Within r²SCAN, dicesium lithium hexacyanochromate(III) (Fm3̄m, #225) is found to have a distance to the next valence band of its spin of 0.01 eV.